formula, case, theory, remark, result
Sr/Hf co-doped BaTiO₃ perovskite (1 Sr replacing Ba and 1 Hf replacing Ti per 8 f.u.), "SG R3m, 1 SQS cell, unstressed", r2SCAN+rVV10, not checked against measurements, share of O in the valence band edge 0.99; share of Ti in the conduction band edge 0.87; share of O in the conduction band edge 0.10
rutile-structured TiO₂ with Ti-site co-substitution of 2 In and 1 Mo per 16-f.u. supercell, "most stable configuration found, fully relaxed cell, P1 symmetry", r2SCAN+rVV10, not checked against measurements; the rutile cell can't hold a distortion that may lower it, share of O in the valence band edge 0.98; share of Mo in the conduction band edge 0.45; share of Ti in the conduction band edge 0.33; share of O in the conduction band edge 0.21